Crystal, Case, Functional, Remark, Result
clean Ru(101̄0), "reaction MoO2Cl2 → MoO2Cl* + Cl* at a full inhibitor layer of (dimethylamino)trimethylsilane (bound by SiMe3(NMe2) → SiC5H14N* + ½ H2; 2.2 per nm²), less one molecule per cell,, A = 0.92 nm², P = 10 Pa", transition-state theory on rev-vdW-DF2//r2SCAN+rVV10, not checked against measurements; its electronic state is in doubt; r2SCAN+rVV10's magnetism here may be an artefact; with estimated vibrations, "log10 of the reverse rate constant in s⁻¹ (400 °C) 9.6; log10 of the forward rate per site in s⁻¹, ignoring the reverse reaction (400 °C) 4.2"
a-HfO₂ slab with 6.7 surface OH per nm², "reaction OH* + BuSH → SBu* + H2O (BuSH = butanethiol), simulation cell cross-section 1.19 nm²", ωB97M-V//r2SCAN+rVV10, r2SCAN+rVV10 missed its lab check on barriers; one patch of a glass that a learned potential made, activation barrier (from the adsorbed state) 0.77 eV; transition-state energy (relative to the separated reactants) -0.39 eV
pristine (100) surface of TiN, "MoCl5 adsorbed on a full inhibitor layer of phenylphosphonic acid (bound by PhPO3H2 → PC6H6O3* + ½ H2; 4.5 per nm²), A = 1.78 nm², P = 10 Pa", transition-state theory on rev-vdW-DF2//r2SCAN+rVV10, "not checked against measurements; each molecule is taken to wait as the bound ion; the adsorbed precursor is ionized, so this holds only at about one per cell; with estimated vibrations", "log10 of the equilibrium fractional coverage by the intact molecule, ignoring reactions (400 °C) -2.7"
clean W(110), "reaction C6H5S* + H2 → PhSH + H* at a full inhibitor layer of benzenethiol (bound by PhSH → C6H5S* + ½ H2; 2.0 per nm²), simulation cell cross-section 1.48 nm²", r2SCAN+rVV10, this method missed its lab check on layers' densities and losses; a lower path may exist; the products lie above the transition state, activation barrier (from the adsorbed state) 1.00 eV; transition-state energy (relative to the separated reactants) 0.94 eV; largest barrier from a minimum on the path itself 2.19 eV